crystal; symmetry; system; functional; remark; result; experiment
IrPt5Se12; C2/m; -; r2SCAN+rVV10; -; "EFG tensor eigenvalue Vzz for Ir 12.5 ×10²¹ V/m²; asymmetry parameter of the electric field gradient at Ir 0.01; unsigned quadrupole coupling constant (QCC) of Ir 247 MHz; position of the highest-frequency peak in the iridium NQR spectrum 123 MHz"; -
PdAu2Bi; Pmmn; -; r2SCAN meta-GGA; -; "EFG tensor eigenvalue Vzz for Au 12.3 ×10²¹ V/m²; asymmetry parameter of the electric field gradient at Au 0.22"; -
Ca3Ir2C; C2/c; -; r2SCAN meta-GGA; -; "EFG tensor eigenvalue Vzz for Ir -42.1 ×10²¹ V/m²; asymmetry parameter of the electric field gradient at Ir 0.30; unsigned quadrupole coupling constant (QCC) of Ir 830 MHz; position of the highest-frequency peak in the iridium NQR spectrum 421 MHz"; -
VCu3Te3S; R3m; promethium atom occupying a copper lattice site (Pm_{Cu}); r2SCAN with HSE06 band edges; further charges may be stable; "ZPL position for electron capture by a center of charge +1 0.53 eV; lattice reorganization energy λ (e⁻ capture, initial q = +1) 0.06 eV; luminescence band maximum for radiative capture of an electron by the defect with charge +1 0.46 eV; free-to-bound emission linewidth at 300 K (electron capture in charge state +1) 0.14 eV"; -
EuBeH4; Pnma; -; r2SCAN+U; -; "Curie temperature TC 15 K; mean-field critical temperature 20 K; ΘCW 20 K; magnon bandwidth 2.7 meV; Dsw 3.9 meV Å²; exchange stiffness 0.19 pJ/m"; -
film of P63mc MoN (10-10) on R-3m LiPb (10-11); -; -; r2SCAN+rVV10; the work of separation and contact potential missed their lab checks; "work of separation 1.49 J m-2; contact potential difference Φ(MoN) − Φ(LiPb) 2.09 eV"; -
Pt3CoSc4; I4/mmm; -; r2SCAN + SOC; -; "scandium orbital moment m_orb for S ∥ c -0.015 μB; orbital magnetic moment of scandium with spins along the a axis -0.012 μB"; -
3R-molybdenum(IV) selenide; -; interstitial molybdenum (Mo_{i}); DD-RSH-CAM; further charges may be stable; "(3+/2+) thermodynamic transition level above the valence band edge 0.17 eV; (3+/2+) thermodynamic transition level below the conduction band edge 1.20 eV; (2+/+) thermodynamic transition level above the valence band edge 0.57 eV; (2+/+) thermodynamic transition level below the conduction band edge 0.80 eV"; -
NiFe2MgC; P4/mmm; -; r2SCAN + SOC; -; "Fe orbital magnetic moment (spin quantization axis along [110]) 0.071 μB; iron orbital moment m_orb for S ∥ c 0.037 μB"; -
AuRb4Cl3; Cmmm; recoil-free γ-ray resonance absorption by gold-197; r2SCAN+rVV10; -; "Mössbauer quadrupole splitting of gold -0.12 mm/s; EFG tensor eigenvalue Vzz for Au -1.04 ×10²¹ V/m²; asymmetry parameter of the electric field gradient at Au 0.88"; -
Ca2Sb2S5; P21/c; -; HSE06 + SOC; -; undoped Seebeck coefficient at 900 K in the density-of-states scattering model -202 uV/K; -
Ca3NS; C2/c; -; r2SCAN meta-GGA; -; formation energy -1.44 eV per atom; -
FeLaSi2; Cmcm; neutral lanthanum monovacancy (V_{La}), La-rich; r2SCAN meta-GGA; -; formation energy without structural relaxation 4.64 eV; -
Pt8Ni2Cr; C2/m; -; r2SCAN + SOC; -; "Ni orbital magnetic moment (spin quantization axis along b) 0.001 μB; chromium orbital moment m_orb for the [0.26 0 1] spin direction 0.089 μB; nickel orbital moment m_orb for the [0.26 0 1] spin direction 0.015 μB"; -
InY4; C2/m; -; r2SCAN meta-GGA; -; "EFG tensor eigenvalue Vzz for In 2.72 ×10²¹ V/m²; asymmetry parameter of the electric field gradient at In 0.73; unsigned quadrupole coupling constant (QCC) of In 50.7 MHz; position of the highest-frequency peak in the indium NQR spectrum 8.07 MHz"; -
WVSr2O6; C2/m; -; r2SCAN+U shifted to the HSE06 gap; -; "theoretical offset of the absorption onset above the band gap 0.16 eV; photon energy at which the direct absorption coefficient reaches 10 μm⁻¹ 1.18 eV; α_dir(589 nm) 1.3 per μm; theoretical maximum power conversion efficiency of a 0.5 μm thick solar cell from direct absorption 25.9 %"; -
Ti3O3N2; Cmcm; holes; HSE06 + SOC; -; (PF/τ)_max (600 K, abs(S) ≥ 100 μV/K) 9.8 ×10¹⁰ W/(m K² s); -
GaIr3Sc2; P63/mmc; -; r2SCAN meta-GGA; -; "EFG tensor eigenvalue Vzz for Ir -28.8 ×10²¹ V/m²; asymmetry parameter of the electric field gradient at Ir 0.77"; -
Mg3VIr4; P4/mmm; -; r2SCAN meta-GGA; -; "unsigned quadrupole coupling constant (QCC) of Ir 68.7 MHz; position of the highest-frequency peak in the iridium NQR spectrum 38.4 MHz"; -
BaWTeO5F2; P21/c; W on Te's site, in the growth that favours it most; r2SCAN with HSE06 band edges; -; E_form (EF at midgap) 1.23 eV; -
Ba3SiO; Imma; -; HSE06 + SOC; -; "intrinsic Seebeck coefficient along the c axis at 300 K 399 uV/K; intrinsic Seebeck coefficient along the c axis at 600 K 168 uV/K; intrinsic Seebeck coefficient along the c axis at 900 K 78 uV/K"; -
WYC2; Pnma; -; HSE06 + SOC; -; "undoped Seebeck coefficient at 300 K in the density-of-states scattering model 10 uV/K; undoped Seebeck coefficient at 600 K in the density-of-states scattering model 17 uV/K; undoped Seebeck coefficient at 900 K in the density-of-states scattering model 18 uV/K"; -
AuPtTi; P4/nmm; -; r2SCAN meta-GGA; -; "EFG tensor eigenvalue Vzz for Pt -17.2 ×10²¹ V/m²; asymmetry parameter of the electric field gradient at Pt 0.00"; -
silver(I) iodate (AgIO3); Pca21; on the r2SCAN+rVV10 structure; G0W0 from PBE; -; theoretical E_gap 4.10 eV; band gap = 3.4 eV (approximate value)
TiBa2S4; Pnma; interstitial sulfur (S_{i}), in the growth that favours it most; r2SCAN+rVV10 with HSE06 band edges; -; defect formation energy ΔHD,q (q = -2, EF = EV) 4.80 eV; -
Ba2KO; Cmme; -; r2SCAN+rVV10; -; "bare plasma frequency ωpl 1.91 eV; rms electron group velocity at EF 3.78 ×10⁵ m/s; product of resistivity and mean free path 54.2 ×10⁻¹⁶ Ω m²; smallest intraband plasma frequency 1.08 eV; maximum plasma frequency 2.34 eV; ρλ along the most favorable axis 35.0 ×10⁻¹⁶ Ω m²"; -
Cu2Mn2O7; C2/c; -; r2SCAN meta-GGA; -; "magnon bandwidth 299 meV; highest magnon speed 64 km/s"; -
amorphous AlN; -; Ir on Al's site; HSE06 hybrid DFT; "this method failed its lab check in oxides; a learned potential made the glass"; "std. dev. of the +2/+1 charge transition level (above VBM, over sites) 0.25 eV; std. dev. of the +1/0 charge transition level (above VBM, over sites) 0.37 eV; std. dev. of the 0/-1 charge transition level (above VBM, over sites) 0.23 eV; std. dev. of the -1/-2 charge transition level (above VBM, over sites) 0.49 eV; std. dev. of the 0/-2 charge transition level (above VBM, over sites) 0.34 eV"; -
MnW8; I4/mmm; -; r2SCAN meta-GGA; -; ΘCW 300 K; -
Pt6Fe5Ta; Cmmm; -; r2SCAN + SOC; -; "magnetic anisotropy energy density 0.20 MJ/m³; magnetocrystalline anisotropy energy 0.042 meV per magnetic atom; anisotropy field Ba 0.45 T; magnetic hardness parameter √(K/(μ₀M_s²)) 0.45; theoretical maximum energy product 236 kJ/m³"; -
AuK3Cs2P2; P63/mmc; recoil-free γ-ray resonance absorption by gold-197; r2SCAN+rVV10; -; "Mössbauer quadrupole splitting of gold -6.59 mm/s; EFG tensor eigenvalue Vzz for Au -62.1 ×10²¹ V/m²; asymmetry parameter of the electric field gradient at Au 0.00"; -
PtZnF6; R-3; -; r2SCAN meta-GGA; -; polaron-renormalised hole mass 16 m_e; -